Task: estimate the r²SCAN+rVV10 result for adsorbed ZrCl4 on 4H-SiC(000-1):H with every surface C site bearing one H (coverage 1.02 per nm², intact).
Answer: shortest nonbonded distance from adsorbate Zr to surface H 3.18 Å and largest change in Zr-Cl bond length on adsorption 0.003 Å